- elementary step SiH₃N(CH₃)₂* → SiH₂N(CH₃)₂* + H* on CoSi(100) (Co/Si termination, CH₂CHCH₂ precoverage 3.4 nm⁻²), simulation cell of 1.17 nm² in the surface plane: harmonic transition-state theory on RPBE//rev-vdW-DF2 (remark: the barrier may be too high, as the path starts above the reactants' lowest state; the layer rearranges into a higher form than its reference, and a lower one may exist; may be too fast, as any rise to the separated fragments isn't counted) log10 of the reactive sticking probability at 300 °C, assuming no blocking by the layer -19.4
- amorphous InZnO_x (In/Zn = 2/1), O atom (bonded to 3 In and 1 Zn; 3.25 Å from the defect) at an O vacancy holding one H (charge -1; as H on metal; the missing O was bonded to 2 In and 2 Zn; nearest metals Zn at 2.1 Å, Zn at 2.2 Å, In at 2.5 Å, In at 2.5 Å and In at 3.2 Å): HSE06 on r2SCAN geometries (remark: such values missed their lab check; a learned potential made the glass; the structure isn't a minimum in HSE06; it may ionize in a larger cell; metals trap two of the electrons, and in HSE06 such forms are almost never as stable as charge +1; includes a lasting rearrangement of the glass) ¹⁷O quadrupolar coupling constant C_Q 2.08 MHz
- CO on fluorinated wurtzite ZnO(0001) (5.6 bridging F/nm²), molecular adsorbate, areal density 0.92 nm⁻²: r2SCAN+rVV10 (remark: the slab has an unscreened polarization field) sum of the net atomic Bader charges over the adsorbate 0.06 e, adsorption-induced vacuum level shift -0.20 eV
- grain-boundary diffusion of Cu along the (20-21)[1-210] symmetric tilt boundary of hcp Ru: RPBE (remark: the same calculation in r2SCAN missed its lab check) migration energy of the substitutional copper–ruthenium vacancy complex along [1-210] 1.21 eV, migration energy of the substitutional copper–ruthenium vacancy complex along [10-1-4] 2.46 eV
- free-standing wurtzite (P6_3mc) GaN(10-10) slab with 6 cation layers, unpassivated slab, 2×1 in-plane supercell, 1 Y in place of Ga per 33 Å², dopants in the second cation plane: r2SCAN+rVV10 (remark: not checked against measurements; the k-mesh can miss a band edge) ionization potential (IP) at the face nearest the dopants 5.38 eV, VBM depth below the far-side vacuum level 5.94 eV, electron affinity χ on the dopant side 3.58 eV, χ (surface far from the dopants) 4.14 eV, calculated E_gap (counting any surface states) 1.80 eV
- the reaction AlHI* → AlH* + I* on Al/Cu-terminated θ-CuAl2(101): harmonic transition-state theory on RPBE//rev-vdW-DF2 base-10 logarithm of the forward reaction rate constant in s⁻¹ at 200 °C 8.2, base-10 logarithm of the forward reaction rate constant in s⁻¹ at 300 °C 8.8, base-10 logarithm of the forward reaction rate constant in s⁻¹ at 400 °C 9.3, log10 of the reverse rate coefficient in s⁻¹ per surface site at 300 °C, for unit coverages of the reacting species 8.1
- ordered Hf₀.₅Zr₀.₅O₂ (space group Pc), Ti replacing Hf paired with a H interstitial, polar orthorhombic phase, Hf and Zr in alternate (001) planes, charge -3, spin 1, about C1 symmetry, nucleus: Hf with 7 O at 2.06 to 2.23 Å, 3.47 Å from the atom with the most spin: HSE06 (remark: hardly checked against measurements for such a metal; the isotropic part lacks core polarization) ¹⁷⁷Hf A-tensor eigenvalue of smallest magnitude 4.57 MHz, ¹⁷⁷Hf principal hyperfine coupling constant (middle by magnitude) 4.89 MHz, hafnium-177 hyperfine interaction tensor eigenvalue farthest from zero 5.10 MHz
- amorphous HfO₂ with 6.7 OH/nm², band of the rock of CH3 bonded to Si (mixed with the antisymmetric Si-C stretch of CH3 bonded to Si; bend of OH bonded to two Hf; the 2nd highest in wavenumber of 3 such; 2 modes per cell) at the reacting site after the step O-H* + SiMe3(NMe2) → O-SiMe3* + HNMe2, lateral cell size 1.2 nm²: PBEsol (remark: not checked against measurements; one small patch, and a learned potential made the glass; the product may have lower forms; rough, from few k-points) IR intensity per cell summed over both in-plane directions 150 km/mol
- Re (rhenium) (space group P6₃/mmc), shear plane (10-10), shear direction [-12-10], remaining stresses zero: r2SCAN (remark: in r2SCAN the structure is unstable, or nearly so, even before it's strained) shear-induced dilatation at 15.6% shear strain 0.8 %, shear-induced dilatation at 17.5% shear strain 0.9 %, shear-induced dilatation at 21% shear strain 1.1 %
- (111) face of bare nickel, ordered monolayer of the thiol C18H38S (R-SH → RS* + ½ H2, R = octadecyl), surface density 3.85 molecules per nm², 1 in each cell: optB88-vdW on rev-vdW-DF2 geometries (remark: not checked against measurements; noisy by about 0.05 eV) bare-surface work function Φ0 5.40 eV
- C (space group Fd-3m), Co on C's site, charge +1, atom: C with 3 C at 1.51 Å and 1 Co at 1.74 Å, 1.7 Å from the defect: r2SCAN ΔSCF (remark: such values missed their lab check; one k-point can split like atoms by about 0.3 eV) C 1s BE shift due to initial-state effects, relative to the perfect lattice 0.60 eV
- clean (100) surface of copper, surface Cu atom (bonded to 8 Cu, and to O of the adsorbate; 0.1 Å above the adsorbate-free surface's top heavy atom; one of 4 alike) beside intact adsorbed OH, surface coverage 0.99 nm⁻²: r2SCAN on r2SCAN+rVV10 geometries Bader charge on Cu in the ground state 0.16 e, atoms-in-molecules (AIM) charge on Cu with the core vacancy present and its charge counted 0.63 e
- WC (space group P-6m2), S migration by the interstitial mechanism, at rest S takes a site of C and pushes that atom out, at the highest saddle for diffusion within the (001) plane, S next to 3 C and 2 W: r2SCAN (remark: rough, from a coarse k-mesh) defect relaxation volume 14.0 Å3
- alpha-quartz germanium dioxide, Si replacing Ge paired with Si replacing Ge, charge 0, C1 symmetry, local vibrational mode: the 8th highest of 16, in a phonon gap: r2SCAN (remark: its lab check passed, but had no case like this) harmonic frequency ω 669 cm⁻¹, harmonic LVM frequency (²⁸Si → ³⁰Si at both defect Si atoms) 661 cm⁻¹, harmonic vibrational frequency with ¹⁸O substituted for ¹⁶O at an O site 1.63 Å from the defect Si atom 660 cm⁻¹
- adsorbed CHNH₂ → adsorbed CNH₂ + adsorbed H on η2-CuAl(001) with Al/Cu termination, lattice axes labelled so that b < c < a: RPBE//rev-vdW-DF2 (remark: not checked against measurements) reaction energy with each species adsorbed separately 1.06 eV
- gaseous TaF5(NHMe2), name: (dimethylamine)pentafluorotantalum: G0W0@ωB97X-D3(BJ)//ωB97X-D3(BJ) (remark: not checked against measurements) IE of occupied level 19, numbered from the top with degenerate levels merged 35.5 eV, IE of occupied level 20, numbered from the top with degenerate levels merged 36.4 eV
- beta-PbF₂ (111), ligand transfer F* + Si(CH3)4 → CH3* + SiF(CH3)3, which hands CH3 to a top Pb atom (originally bonded to 7 F), lateral cell area of 1.35 nm²: transition-state theory on rev-vdW-DF2//r2SCAN+rVV10 (remark: r2SCAN+rVV10 missed its lab check on barriers; a lower path may exist; a surface atom is also pulled from its site) log10 of the unimolecular rate constant in s⁻¹ at 150 °C, adsorbed state to transition state -10.1, log10 of the unimolecular rate constant in s⁻¹ at 250 °C, adsorbed state to transition state -5.9, log10 of the unimolecular rate constant in s⁻¹ at 350 °C, adsorbed state to transition state -3.0
- zinc-blende ZnSe (space group F-43m), Pb replacing Zn, lowest-energy configuration for each charge state: HSE06 (remark: not checked against measurements) V_rel (q = +2, EF = VBM) 24.8 Å3, V_rel (q = +2, EF = CBM) 47.9 Å3, dΔE_f/dε for (001) in-plane biaxial strain (positive in tension), q = +2, εF = 0 at the VBM -82 meV/%, slope of defect formation energy vs. tensile strain, uniaxial stress along [110], charge +2, Fermi level at the valence band edge -41 meV/%
- hydroxylated (111) surface of bixbyite-type In₂O₃, bearing 3.4 bridging OH groups per square nanometre, reaction O-InCl2* + H2O → O-InCl(OH)* + HCl (co-reactant's ligand exchange; following O-H* + InCl3 → O-InCl2* + HCl; the grafted In is bonded to one O and one OH of the surface), 1.78 nm² slab cell: r2SCAN+rVV10 product-state bond length of the newly formed In–O bond 2.04 Å
- gas-phase dissociative ionization e⁻ + Se(NH2)(OtBu) → Se(OtBu) + NH2⁺ + 2 e⁻: PBE0-D3(BJ)//ωB97X-D3(BJ) (remark: not checked against measurements) thermochemical threshold Eth(0 K) 13.61 eV
- bulk AlN (P63mc) in which tellurium occupies 6.25% of the nitrogen positions (impurity density 3.0×10²¹ cm⁻³), neutral dopants in a periodic supercell, undoped r2SCAN lattice parameters, without SOC: r2SCAN (remark: not checked against measurements; the structure may be peculiar to so small a cell) mean energy of the majority-spin Te p level in the valence band (above the valence band edge) -0.11 eV, bottom of the majority-spin Te p level in the valence band (above the valence band edge) -0.65 eV, top of the majority-spin Te p level in the valence band (above the valence band edge) 0.24 eV, filling of the majority-spin Te p level in the valence band 100 %, share on Te of the majority-spin Te p level in the valence band 41 %
- amorphous In-Ga-Zn-O (In:Ga:Zn = 1:3:6), 15 non-hydroxyl O atoms (those within 4 Å of the defect) at an O vacancy holding two H (charge +2; as one H on metal and a hydroxyl; the missing O was bonded to 3 In and 1 Zn; nearest metals In at 2.2 Å, In at 2.4 Å, Zn at 2.5 Å, In at 3.1 Å and In at 3.2 Å): r2SCAN (remark: not checked against measurements; a learned potential made the glass; without the cell's charged background, about 0.2 eV higher per unit of positive charge) initial-state contribution to the mean oxygen 1s binding-energy shift from the same atoms in the absence of the defect 0.19 eV
- zinc-blende InP (space group F-43m), Sb on In's site, net spin 1 μB at charge +1 and 0 μB at charge 0: HISS + one-dimensional multiphonon theory with HSE06 coupling (remark: such values missed their lab check badly, and real capture can be far faster) direct NMP electron capture cross section, 300 K, charge state +1 2.4e-13 cm²
- amorphous In-Ga-Zn-O (In:Ga:Zn = 2:1:1), Zn atom (bonded to 4 O at 1.92 to 2.10 Å), quenched structure 8, no defects: HSE06 on r2SCAN geometries (remark: such values missed their lab check; a learned potential made the glass) ⁶⁷Zn quadrupole coupling constant (C_Q) 27.2 MHz
- hydroxylated MgO(111), with 13.1 bridging OH per nm², band of the C-H stretch of CH3 bonded to N (the 3rd highest in wavenumber of 3 such; 6 modes per cell) at the reacting site after the step O-H* + Hf(NMe2)4 → O-Hf(NMe2)3* + HNMe2, lateral cell size 0.9 nm²: PBEsol (remark: not checked against measurements; the product may have lower forms; rough, from few k-points) IR intensity per cell summed over both in-plane directions 1700 km/mol
- InAs (space group F-43m), in compression along [111], other stresses relaxed: r2SCAN strain energy at 12% compressive strain 121.2 meV/atom, strain energy at 14% compressive strain 163.1 meV/atom, strain energy at 16% compressive strain 210.2 meV/atom, strain energy at 18% compressive strain 262.1 meV/atom
- regular Si atom (as a self-trapping site) near the interface of HfO2/nitrided SiO2 on Si(001), in a-SiO₂ at a distance of 2.3 Å from interface 1, where the upper Si(001) surface meets SiO₂, at a position bonded to 4 O: HSE06 (remark: one site in one model) total spin moment in charge state 0 0.00 μB
- MoO(OH)Cl₂_ads → MoO₂Cl₂_ads + H_ads on silicon-terminated Mo₅Si₃(110): harmonic transition-state theory on rev-vdW-DF2 (remark: this method missed its lab check on barriers) log10 of the reverse rate coefficient in s⁻¹ per surface site at 300 °C, for unit coverages of the reacting species 3.7
- H-capped (001) face of silicon with 2×1 periodicity, band of the Si-B stretch of BH2 bonded to two Si (the lower in wavenumber of 2 such; one mode per cell) at the reacting site after the step BH3(g) + H* → BH2* + H2(g) (at a surface Si atom), lateral cell size 2.4 nm²: rev-vdW-DF2 (remark: other bonds also changed, which the equation doesn't show; the product may have lower forms) harmonic frequency ω 464 cm⁻¹
- α-quartz silica, C replacing Si paired with a K interstitial, lowest-energy configuration for each charge state: HSE06 (remark: the supercell may bias an open shell's anisotropy; not checked against measurements) formation energy change ΔE_form of the defect in charge state 0 for a -1.5% hydrostatic change in cell volume 89 meV, formation energy change ΔE_form of the defect in charge state 0 for a +1.5% hydrostatic change in cell volume -74 meV, formation energy at -2% (001) biaxial strain relative to the unstrained crystal, q = 0 331 meV, formation energy at +2% (001) biaxial strain relative to the unstrained crystal, q = 0 -226 meV, formation energy at -1% strain under [100] uniaxial stress relative to the unstrained crystal, charge state 0, energetically most favourable orientation 64 meV, formation energy at +1% strain under [100] uniaxial stress relative to the unstrained crystal, charge state 0, energetically most favourable orientation -80 meV
- CH₃OH adsorbed on a (111) rhodium surface already carrying 1.9 ethylcyclopentadienyl ligands per square nanometer, simulation cell of 1.57 nm² in the surface plane: optB88-vdW//rev-vdW-DF2 (remark: the same calculation in rev-vdW-DF2 missed its lab check on clean surfaces; the clean surface's cell may differ in width; it binds differently on the clean surface) adsorption energy penalty vs. the clean surface (positive = weaker binding) 0.01 eV
- gas-phase reaction Ti(NiPr2)(OMe)3 → Ti(OMe)3 + NiPr2: a collision-limit estimate on CCSD(T)//PBE0-D3(BJ) (remark: not checked against measurements) log10 k∞ (s⁻¹), upper bound, 200 °C -13.1, log10 k∞ (s⁻¹), upper bound, 300 °C -7.2, log10 k∞ (s⁻¹), upper bound, 400 °C -3.0